Simulation summary

Q: What does r2SCAN-D4//ωB97X-D3(BJ) give for the gas-phase dissociation ZnCl(acac) → ZnCl + acac (acac: acetylacetonato) (remark: not checked against measurements)?
A: The dissociation energy at 0 K is 4.07 eV.

Task: estimate the r2SCAN-D4//ωB97X-D3(BJ) result for electron-induced heterolytic cleavage of gas-phase IrH into the Ir cation and the H anion (remark: not checked against measurements; includes a large, rough spin-orbit shift; a ground state's spin is unsure).
Answer: 0 K thermochemical threshold energy 11.29 eV

Q: What does B2GP-PLYP-D3(BJ)//ωB97X-D3(BJ) give for the dissociative attachment reaction e⁻ + Co(O2CH)2(g) → Co(O2CH)⁻(g, rearranged) + O2CH(g) (remark: not checked against measurements)?
A: The 0 K thermochemical threshold energy is 3.82 eV.

Task: estimate the rev-vdW-DF2 result for the Br_Ta defect 2.2 Å below the Ta(110) surface (remark: this method missed its lab check on pure metals).
Answer: E_sub (Br from HBr(g) − ½H2(g), Ta to Ta(s)) 2.58 eV and energy of the impurity at this site relative to the same kind of site 4.6 Å deep (negative means more stable here) 0.46 eV

Q: What does r2SCAN+rVV10//rev-vdW-DF2 give for the breakup of surface-bound CHCHCHCHCHC into surface-bound CHCHCCHCHC and H fragments on (021)-oriented, Si-terminated C49 TiSi2 (crystal axes chosen so that a < c < b) (remark: not checked against measurements; the surface itself rearranges)?
A: The ΔE_r (each adsorbed species calculated separately) is -0.63 eV.

Q: What does HSE give for Ta on La's site in hexagonal La2O3 in P-3m1 (remark: spin-orbit coupling matters here, and is left out; less sure for a partly filled d or f shell; r2SCAN misplaces the host's 4f levels; the host's gap may be too narrow)?
A: The trap level E_t − E_v (+2/0) is 4.31 eV, the trap depth E_c − E_t (+2/0) is 0.96 eV, the trap level E_t − E_v (0/−2) is 4.71 eV and the trap depth E_c − E_t (0/−2) is 0.56 eV.

Q: What does r2SCAN+rVV10 give for the removal of one surface atom as SiBr(g) on Si(110) with top-site H termination (one H per top Si atom) and 4.8 Br per nm² substituted for H (1.25 nm² cell) (remark: not checked against measurements; an upper bound)?
A: The minimum removal energy over the sites sampled, any ligands coming from the surface is 5.46 eV.

Q: What does optB88-vdW//rev-vdW-DF2 give for the reaction Si(CH3)3(N(C(CH3)(NCH3))(CH3))* → Si(CH3)2(N(C(CH3)(NCH3))(CH3))* + CH3* on Ir(111) (remark: the same calculation in rev-vdW-DF2 missed its lab check)?
A: The barrier height from the adsorbed reactant to the transition state is 0.78 eV and the transition-state energy relative to the gas-phase reactant is -1.17 eV.

Q: What does LAK on r2SCAN geometries give for a Zn atom (bonded to 4 O at 1.89 to 2.01 Å) in low-density a-InGaZnO4 model with ρ = 5.24 g·cm⁻³ (defect-free, quenched sample 8) (remark: such values missed their lab check; a learned potential made the glass)?
A: The C_Q(⁶⁷Zn) is 22.8 MHz.

Q: What does PBEsol + Boltzmann transport with a constant mean free path give for B11 TiAu in P4/nmm, #129 (r2SCAN structure) (remark: the same calculation in r2SCAN missed its lab check; so anisotropic that a polycrystal's value can lie far from the mean)?
A: The ordinary low-field Hall coefficient R_H for B ∥ a at 295 K (negative for electrons) is 0.486 ×10⁻¹⁰ m³/C, the low-field ordinary Hall coefficient R_H at 295 K for B ∥ c is 0.853 ×10⁻¹⁰ m³/C and the ordinary Hall effect (OHE) coefficient averaged over orientations at 295 K (weak field, negative for electrons) is 0.609 ×10⁻¹⁰ m³/C.

Task: estimate the rev-vdW-DF2 result for the band of the rock of CH3 bonded to C (the higher in wavenumber of 2 such; 2 modes per cell) at the reacting site after the step N-H* + Hf(MeCp)2Me(OMe) → N-Hf(MeCp)2(OMe)* + CH4 on β-Si3N4(0001) with 6.0 NH2 and 6.0 NH per nm² (1.5 nm² cell) (remark: not checked against measurements; the product may have lower forms).
Answer: infrared band strength per cell for out-of-plane polarisation 3.1 km/mol

Q: What does r2SCAN+rVV10 give for Si(nPr)Cl3 adsorbed on Si0.5Ge0.5(100)-(2×1), with one H on each dimer atom (coverage 0.82 per nm², intact) (remark: one random arrangement of the alloy)?
A: The nearest nonbonded approach of adsorbate Cl to surface Ge is 3.84 angstrom.

Task: estimate the rev-vdW-DF2//r2SCAN+rVV10 result for the reaction [C5H14NSi]* + HfCpCl3 → Cl* + [C5H14NSi]Hf(C5H5)Cl2* (HfCpCl3 = trichloro(cyclopentadienyl)hafnium) at a full inhibitor layer of (dimethylamino)trimethylsilane (bound by SiMe3(NMe2) → SiC5H14N* + ½ H2; 1.9 per nm²) on bare (0001) face of ruthenium (1.57 nm² cell) (remark: not checked against measurements).
Answer: adsorbed-product state energy with respect to the isolated reactants 0.09 eV

Q: What does r²SCAN give for Ta dissolved in tetragonal CuAl2 in I4/mcm, #140 (rich limits set by the pure elements or spontaneous vacancies, ignoring other compounds) (remark: this method missed its lab check)?
A: The activation energy for Al-vacancy-mediated diffusion at equilibrium under Cu-rich conditions, referenced to the most stable site is 1.99 eV and the equilibrium E_a for Al-vacancy-assisted diffusion from the ground-state site, Al-rich is 2.23 eV.

Task: estimate the BEEF-vdW on rev-vdW-DF2 geometries result for an ordered monolayer of the carboxylic acid C11H5F17O2 (R-COOH → RCOO* + ½ H2, R = 1H,1H,2H,2H-perfluorodecyl) on clean TiN(100) surface (2.8 molecules per nm², 1 per cell) (remark: this kind of calculation missed its lab check; such changes were mostly too negative).
Answer: overlayer-induced change in work function ΔW 1.00 eV

Task: estimate the r2SCAN+rVV10 result for a Cl atom (bonded to Hf of the surface) of reacted Si2Cl6 (split into Cl4Si2 (on Hf and O) and 2 × Cl (on Hf)) on bare monoclinic-phase HfO2 (-111) substrate (coverage 0.76 per nm²) (remark: other products may be lower).
Answer: distance from adsorbate Cl to the bonded surface Hf atom 2.46 angstrom and Δz above the uppermost heavy atom of the adsorbate-free surface 1.0 angstrom